Simulation summary

At the r²SCAN+D3(BJ) level, orthorhombic Ca2CuO3 (Immm) (remark: doubtful: it includes the strain energy of another functional's geometry) shows a ΔH_f of -2.5 eV atom⁻¹.

At the r²SCAN level, YAlScGaN4 (Cm) shows a ⟨ε_∞⟩ of 7.097 and a n_∞ (orientational average) of 2.664.

At the PBE+D3(BJ) level, orthorhombic SrHfTe6 (Amm2) shows a ΔH_f of -0.6 eV atom⁻¹.

At the PBEsol level, a substitutional aluminum impurity at the gallium site in hexagonal GaN (site fraction 1/24) shows an energy of substitution of -1.7 eV.

According to r²SCAN, a neutral Cu interstitial in rock-salt MgSe (Fm-3m) (32-atom cell) has a greatest distance moved by any host atom of 0.256 angstrom.

According to PBEsol, the (001) facet of tetragonal Ru2Al3 (I4/mmm) (14.4 Å thick film) has an E_vac − E_F of 3.4 eV.

According to PW91, a two-dimensional (2D) nanosheet of BSb has a CBM depth below vacuum of 4.0 eV.

According to LDA, monoclinic Mg5CdSe4S2 (Cm) has a ΔH_f of -1.2 eV atom⁻¹.

At the PBE+D3(BJ) level, hexagonal ordered W0.5Mo0.5S2 (P-6m2) shows an a-axis lattice constant of 3.151 angstrom and a cell parameter along the c axis of 12.11 angstrom.

According to PBEsol, the (100) facet of monoclinic Ga2O3 (17.9 Å thick film) has a γ_surf of 0.6 J m⁻².

According to PBEsol, the (010) facet of orthorhombic ordered W0.6Mo0.4 (Fmmm) (8.9 Å thick film) has an average nearest-neighbor distance of 2.660 angstrom, a height difference between the highest and lowest nuclei in the film of 6.553 angstrom and a shortest interatomic contact of 2.649 angstrom.

At the r²SCAN level, a neutral phosphorus antisite on the niobium site (site 7 of 8) in monoclinic ordered NbAs0.375P0.625 (Cm) (simulation box of 32 atoms) shows a near-Fermi-level density of states (DOS, window half-width ≈ 0.4 eV) of 0.348 states/eV per atom.

According to r²SCAN, orthorhombic ordered NaAl0.5Ga0.5F4 (Amm2) (remark: doubtful: the cell and its end members may not have kept one structure) has a mixing enthalpy with respect to Cmcm NaAlF4 and Cmcm NaGaF4 of 5.229 meV atom⁻¹.

According to r²SCAN, the (110) facet of tetragonal Hf3CN2 (I4/mmm) (6.9 Å thick film) has a near-Fermi-level density of states (DOS, window half-width ≈ 0.2 eV) of 0.215 states/eV per atom.

According to LDA, neutral interstitial nitrogen in hexagonal WMo2C3 (P-6m2) (24-atom cell, μ_i = μ_i(pure element)) (remark: doubtful: it includes the strain energy of another functional's geometry) has an E_form of 2.4 eV.

As measured, Ta2O5 (phase not stated) has an electron affinity of 3.2 eV. According to PBE, the (010) facet of orthorhombic Ta2O5 (Cmmm) (6.5 Å thick film) has a CBM depth below vacuum of 3.7 eV.